Computed values

r2SCAN + spin-orbit coupling predicts that electrons in YPd2Bi in Fm-3m (remark: The undoped crystal's own electrons and holes change the coefficient by 10 μV/K or more up to 10²¹ per cm³ at 300 K, up to 10²¹ at 600 K and up to 10²¹ at 900 K, and the second set's often at heavier doping and lower temperature too. Those values, of which some even have their sign reversed, hang on the overlap, and on giving electrons and holes the same relaxation time. HSE06 gives these bands no gap) has a Seebeck coefficient at 900 K and a carrier concentration of 1e+18 cm⁻³ of 2 μV/K, a Seebeck coefficient at 900 K and a carrier concentration of 1e+19 cm⁻³ of 2 μV/K, a Seebeck coefficient at 900 K and a carrier concentration of 1e+20 cm⁻³ of 0 μV/K and a Seebeck coefficient at 900 K and a carrier concentration of 1e+21 cm⁻³ of -17 μV/K. HSE06 + spin-orbit coupling predicts that electrons in β-vanadia has a Seebeck coefficient at 900 K and a carrier concentration of 1e+18 cm⁻³ of -719 μV/K, a Seebeck coefficient at 900 K and a carrier concentration of 1e+19 cm⁻³ of -521 μV/K, a Seebeck coefficient at 900 K and a carrier concentration of 1e+20 cm⁻³ of -324 μV/K and a Seebeck coefficient at 900 K and a carrier concentration of 1e+21 cm⁻³ of -141 μV/K. HSE06 + spin-orbit coupling predicts that electrons in Cu2SnS3 in Cmc21 has a Seebeck coefficient at 900 K and a carrier concentration of 1e+18 cm⁻³ of -353 μV/K, a Seebeck coefficient at 900 K and a carrier concentration of 1e+19 cm⁻³ of -223 μV/K and a Seebeck coefficient at 900 K and a carrier concentration of 1e+20 cm⁻³ of -110 μV/K. r2SCAN + spin-orbit coupling predicts that electrons in beta1-NiZn in No. 123 (remark: The undoped crystal's own electrons and holes change the coefficient by 10 μV/K or more up to 10²¹ per cm³ at 300 K, up to 10²¹ at 600 K and up to 10²¹ at 900 K, and the second set's often at heavier doping and lower temperature too. Those values hang on the overlap, and on giving electrons and holes the same relaxation time) has a Seebeck coefficient at 900 K and a carrier concentration of 1e+18 cm⁻³ of -10 μV/K, a Seebeck coefficient at 900 K and a carrier concentration of 1e+19 cm⁻³ of -10 μV/K, a Seebeck coefficient at 900 K and a carrier concentration of 1e+20 cm⁻³ of -10 μV/K and a Seebeck coefficient at 900 K and a carrier concentration of 1e+21 cm⁻³ of -11 μV/K. HSE06 + spin-orbit coupling gives holes in Sr4As2O in I4/mmm a Seebeck coefficient at 900 K and a carrier concentration of 1e+18 cm⁻³ of 682 μV/K, a Seebeck coefficient at 900 K and a carrier concentration of 1e+19 cm⁻³ of 484 μV/K, a Seebeck coefficient at 900 K and a carrier concentration of 1e+20 cm⁻³ of 290 μV/K and a Seebeck coefficient at 900 K and a carrier concentration of 1e+21 cm⁻³ of 129 μV/K. r2SCAN + spin-orbit coupling predicts that holes in double perovskite Cs₂NaErCl₆ has a Seebeck coefficient at 900 K and a carrier concentration of 1e+18 cm⁻³ of 832 μV/K, a Seebeck coefficient at 900 K and a carrier concentration of 1e+19 cm⁻³ of 633 μV/K, a Seebeck coefficient at 900 K and a carrier concentration of 1e+20 cm⁻³ of 435 μV/K and a Seebeck coefficient at 900 K and a carrier concentration of 1e+21 cm⁻³ of 237 μV/K. r2SCAN + spin-orbit coupling predicts that holes in Ruddlesden-Popper distrontium stannate in No. 139 has a Seebeck coefficient at 900 K and a carrier concentration of 1e+18 cm⁻³ of 780 μV/K, a Seebeck coefficient at 900 K and a carrier concentration of 1e+19 cm⁻³ of 582 μV/K, a Seebeck coefficient at 900 K and a carrier concentration of 1e+20 cm⁻³ of 384 μV/K and a Seebeck coefficient at 900 K and a carrier concentration of 1e+21 cm⁻³ of 193 μV/K. HSE06 + spin-orbit coupling predicts that holes in orthorhombic dizinc titanate in No. 74 has a Seebeck coefficient at 900 K and a carrier concentration of 1e+18 cm⁻³ of 734 μV/K, a Seebeck coefficient at 900 K and a carrier concentration of 1e+19 cm⁻³ of 536 μV/K, a Seebeck coefficient at 900 K and a carrier concentration of 1e+20 cm⁻³ of 341 μV/K and a Seebeck coefficient at 900 K and a carrier concentration of 1e+21 cm⁻³ of 173 μV/K.